{"compound": "IrRuYbGe2", "space_group": "I-4m2, no. 119", "method": "r²SCAN", "ruthenium electric field gradient (Vzz) [×10²¹ V/m²]": 1.45, "magnitude of CQ(Ru) [MHz]": 16.2, "frequency of the uppermost Ru NQR line [MHz]": 4.85, "iridium electric field gradient (Vzz) [×10²¹ V/m²]": 12.0, "quadrupole asymmetry parameter for iridium": 0.00}
{"compound": "In4Te3", "space_group": "Pnnm, no. 58", "system": "hole carriers", "method": "HSE06 with spin–orbit coupling", "maximum power factor per unit relaxation time (PF/τ) for Seebeck magnitudes ≥ 100 μV/K at 600 K [×10¹⁰ W/(m K² s)]": 8.9}